DFT results

* gaseous Fe(iPr-amd)2, name: bis(N,N'-diisopropylacetamidinato)iron: PBE0-D3(BJ)//ωB97X-D3(BJ) ΔE$_{elec}$(triplet − quintet) 0.62 eV